ωB97X-D3(BJ) run on homogeneous gas-phase addition reaction MoO2(acac)2 + N2H4 → MoO(NH2NH)(acac)2(OH), acac: acetylacetonate finished: partial charge on the product's molybdenum atom (Hirshfeld scheme) = 0.88 e
ωB97X-D3(BJ) run on gas-phase oxidative addition Mo(EtCp)2 + CH3OH → MoH(CH3O)(EtCp)2 finished: partial charge on the product's molybdenum atom (Hirshfeld scheme) = 0.48 e
ωB97X-D3(BJ) run on the gas-phase insertion MoHCp(CO)3 + SiF2 → Mo(SiHF2)Cp(CO)3 finished: partial charge on the product's molybdenum atom (Hirshfeld scheme) = 0.28 e, partial charge on the product's silicon atom (Hirshfeld scheme) = 0.31 e